Calculated properties

Crystal, Symmetry, System, Functional, Result
Chevrel phase CaMo₆S₈, -, "Se on the S site (next to 1 Ca and 3 Mo), 1 in 16", PET-OMAD-S (machine-learned potential), energy of substitution 0.61 eV
BaSbAs₂, "C2/m, #12", -, MACE-MPA-0 (machine-learned potential), ΔEf -0.61 eV per atom
Ti₂MnIr₂NiAl₂, "P-4m2, #115", "Ag on the Ni site, 1 in 4", HSE06, average DOS within approximately ±0.4 eV of the Fermi level 0.231 states/eV per atom
Mn₁₀FeOs, "P1, #1", -, SevenNet-l3i5 (machine-learned potential), vt (polycrystal) 3.114 km/s; Debye temperature (elastic) 466.2 K